1. Co2GeTi (Fm-3m, no. 225): PBEsol average DOS within approximately ±0.2 eV of the Fermi level 0.419 states/eV per atom, Fermi-surface average of vF 2.534 10⁵ m/s, DOS spin polarization near EF 22.92 %, largest local magnetic moment (spin contribution) 1.010 μB
2. Sb4VW (Cm, no. 8): PBEsol average DOS within approximately ±0.2 eV of the Fermi level 0.554 states/eV per atom, Hill shear modulus 70.31 GPa, isotropic Young's modulus in the Voigt–Reuss–Hill (VRH) scheme 174.9 GPa, isotropic Poisson ratio (VRH) 0.243, longitudinal sound velocity vl (polycrystalline) 4.629 km/s, vt (polycrystal) 2.696 km/s
3. GeHf4InN2 (P-6m2, no. 187): BEEF-vdW average DOS within approximately ±0.2 eV of the Fermi level 0.388 states/eV per atom
4. C2MoTi (R3m, no. 160): HSE12s average DOS within approximately ±0.2 eV of the Fermi level 0.036 states/eV per atom
5. Cu3Pd (I4/mmm, no. 139): HSE03 average DOS within approximately ±0.2 eV of the Fermi level 0.248 states/eV per atom, Fermi-surface average of vF 10.45 10⁵ m/s
6. Cu6GaHf (P4/mmm, no. 123): LDA average DOS within approximately ±0.2 eV of the Fermi level 0.514 states/eV per atom
7. Nb3Ta2Ti (P4/mmm, no. 123), -1.5% uniaxial strain parallel to [110]: r2SCAN average DOS within approximately ±0.2 eV of the Fermi level 1.613 states/eV per atom, strain energy per atom 1.133 meV/atom, longitudinal stress in uniaxial tension (+) or compression (−) -1.366 GPa
8. Pt2SiZn2 (P-3m1, no. 164): r2SCAN+SOC average DOS within approximately ±0.2 eV of the Fermi level 0.294 states/eV per atom
9. AgCa2Sn (Fm-3m, no. 225): rev-vdW-DF2 average DOS within approximately ±0.2 eV of the Fermi level 0.435 states/eV per atom, Fermi-surface average of vF 5.688 10⁵ m/s
10. Sc3SnZn2 (P4/mmm, no. 123): r2SCAN average DOS within approximately ±0.2 eV of the Fermi level 0.605 states/eV per atom, unscreened plasma energy averaged over polarisation directions 2.929 eV, ωp (basal plane) 3.305 eV, ħω_p,c 1.972 eV, product of resistivity and electron mean free path, averaged over directions 22.80 10⁻¹⁶ Ω m², ρ0λ within the basal plane 19.01 10⁻¹⁶ Ω m²
11. CaInSeS (R3m): PBEsol average DOS within approximately ±0.2 eV of the Fermi level 0.705 states/eV per atom, Fermi-surface average of vF 2.400 10⁵ m/s, Hill shear modulus 26.26 GPa, isotropic Young's modulus in the Voigt–Reuss–Hill (VRH) scheme 67.68 GPa, stiffness matrix element C11 77.20 GPa, stiffness matrix element C12 35.14 GPa
12. AlB4Zn (P6/mmm, no. 191), using the MgAlB4 cell parameters: LDA average DOS within approximately ±0.2 eV of the Fermi level 0.140 states/eV per atom